Q: What does rev-vdW-DF2 give for CF2C(O)CC(CF3)O on Cu(111)?
A: The closest O(ads)–Cu(surf) contact is 1.99 angstrom, the closest C(ads)–Cu(surf) contact is 1.99 angstrom, the longest intra-adsorbate O-C bond length is 1.29 angstrom, the r_max(C–C), adsorbate-internal bonds is 1.54 angstrom and the longest intra-adsorbate C-F bond length is 1.35 angstrom.

Task: estimate the r2SCAN-D4//ωB97X-D3(BJ) result for an intermediate of the gas-phase reaction CoCp(CO)2 + Si(CH3)(OSiH3)3 → Co(CH3)(CO)2 + Si(OSiH3)3(cyclo[CHCHCHCHCH]) (singlet, whose only reacting bonds are the old Co-C and the new Co-C; second reactant: a molecular model of a methyl; surface modeled: a low-k organosilicate) (remark: not checked against measurements).
Answer: ΔH(298 K) relative to separated reactants 180.0 kJ mol⁻¹